DFT results

At the r²SCAN with half a core hole level, an O atom (neighbours Ga at 2.01 Å (which has 5 O), In at 2.11 Å (5 O), In at 2.17 Å (6 O); 2.05 Å from the defect) at an O vacancy (charge +2; the missing O was bonded to 3 In and 1 Ga; nearest metals In at 2.0 Å, In at 2.2 Å, Ga at 2.8 Å, In at 2.8 Å and In at 3.5 Å) in amorphous InGaZnO4 cooled from the melt at 270 K/ps (1 eV broadening, energy scale calibrated to ZnO's measured peak) (remark: not checked against measurements; a learned potential made the glass; the structure isn't a minimum in HSE06; includes a lasting rearrangement of the glass) shows an O K-edge absorption cross section at the 1st of 3 peaks of 1.02 Mb, an O K-edge XAS intensity at the top of peak 2 of 3 (as a cross section) of 0.72 Mb and a σ_peak (O K-edge XAS, peak 3 of 3) of 0.51 Mb.